compound & space group & system & functional & result \\
\hline
hexagonal HfTa$_{2}$V$_{3}$N$_{6}$ & P$\bar{6}$m2 & - & optB86b-vdW & density of electronic states g(E) within roughly 0.4 eV on either side of the Fermi level 0.381 states/eV per atom \\
SnTe2 & P-3m1 & - & r2SCAN+rVV10 & density of electronic states g(E) within roughly 0.4 eV on either side of the Fermi level 0.496 states/eV per atom; highest Γ-point phonon frequency of the simulation cell 154.9 cm^-1 \\
tetragonal Ti$_{3}$RuCoCu & P4mm & - & AM05 & density of electronic states g(E) within roughly 0.4 eV on either side of the Fermi level 0.950 states/eV per atom \\
trigonal BaSr$_{2}$ZrAl$_{2}$O$_{9}$ & P$\bar{3}$m1 & ε$_{biax}$ = +1% in the (0001) plane & HSE12+SOC & density of electronic states g(E) within roughly 0.4 eV on either side of the Fermi level 0.350 states/eV per atom; strain energy per atom 2.345 meV atom⁻¹; half-trace of the in-plane stress tensor (compression negative) 3.097 GPa \\
SrMo2Si2C & P4/mmm & - & vdW-DF-cx & density of electronic states g(E) within roughly 0.4 eV on either side of the Fermi level 0.476 states/eV per atom \\
monoclinic SrZnInCdGa & C2 & - & DFT (PBEsol) & density of electronic states g(E) within roughly 0.4 eV on either side of the Fermi level 0.415 states/eV per atom; highest Γ-point phonon frequency of the simulation cell 197.7 cm^-1; E$_{mix}$ (ref. SrZnInGa$_{2}$ and SrZnInCd$_{2}$, both Imm2) 28.94 meV atom⁻¹ \\
tetragonal Ta$_{3}$Ni$_{2}$ & I4/mmm & - & HSE06 hybrid DFT & density of electronic states g(E) within roughly 0.4 eV on either side of the Fermi level 0.519 states/eV per atom \\
W2Nb2S4TeSe3 & Pm & - & rVV10 & density of electronic states g(E) within roughly 0.4 eV on either side of the Fermi level 0.412 states/eV per atom; G$_{H}$ 24.82 GPa; isotropic Young's modulus in the Voigt–Reuss–Hill (VRH) scheme 63.34 GPa; highest Γ-point phonon frequency of the simulation cell 386.5 cm^-1; isotropic Poisson ratio (VRH) 0.276 \\